Computed values

[rev-vdW-DF2] (111) face of bare copper, ordered monolayer of the phosphonic acid C6H6F9O3P (R-PO(OH)2 → RPO3H* + ½ H2, R = 1H,1H,2H,2H-perfluorohexyl), 3.64 molecules per nm², 2 per cell (remark: this kind of calculation missed its lab check; such changes were mostly too negative): change in work function on coating = 0.42 eV